First-principles data

PBEsol run on ScHfZn2, (110)-oriented film, about 9 Å thick, with Zr for the outermost Hf finished: density of states within about 0.2 eV of the Fermi level = 0.937 states/eV per atom